DFT results

We ran r²SCAN on Zr4As5 (space group R-3m) and found that its atomic volume is 23 Å³ per atom.